First-principles data

Task: estimate the r2SCAN with HSE06 band edges result for the RuB₂/c-BN(001) metal-semiconductor junction (remark: this method failed its lab check).
Answer: electron barrier 3.29 eV and hole barrier 2.49 eV

Task: estimate the r2SCAN+rVV10 with HSE06 band edges result for an orthorhombic ZrPtGe(100) contact on tetragonal SrWO₄(001) (remark: this method failed a lab check: a barrier's change between two metals on one substrate).
Answer: electron barrier 0.77 eV and hole barrier 5.18 eV

Task: estimate the r2SCAN+rVV10 with HSE06 band edges result for the Sr(111)–LaScO₃(100) interface.
Answer: electron barrier 1.24 eV

Task: estimate the r2SCAN+rVV10 with HSE06 band edges result for a cubic Co(111) contact on hexagonal BN(0001) (remark: this method failed a lab check: a barrier's change between two metals on one substrate).
Answer: electron barrier 2.37 eV and hole barrier 3.15 eV

Q: What does r2SCAN+rVV10 with HSE06 band edges give for the Ag(001)–SrMoO₄(001) interface?
A: The electron barrier is 0.78 eV.

Task: estimate the r2SCAN+rVV10 with HSE06 band edges result for monolayer MoSSe (Se side down) on Ti(10-11) (remark: the sheet didn't stay whole; this method failed a lab check: a barrier's change between two contacts, against spectra).
Answer: electron barrier 0.937 eV and hole barrier 1.01 eV

Task: estimate the r2SCAN with HSE06 band edges result for the NbNi₃/GaSb(110) metal-semiconductor junction (remark: this method failed its lab check).
Answer: electron barrier 0.26 eV and hole barrier 0.28 eV

Q: What does r2SCAN with HSE06 band edges give for the VNi₂Ga/Si(110) metal-semiconductor junction (remark: this method failed its lab check)?
A: The electron barrier is 0.50 eV and the hole barrier is 0.62 eV.